Formula  Space group  Theory  Permittivity at 633 nm (ε1)  Permittivity at 633 nm (ε2)
LaPt2Al2  I4/mmm  r²SCAN  -11  11
Ag3Au2Zn9  C2/m  r²SCAN  -17  21